hexagonal diamond Si (space group P63/mmc) by WC (remark: doubtful: it includes the strain energy of another functional's geometry) -> relative energy (diamond lattice taken as zero) 10.15 meV atom⁻¹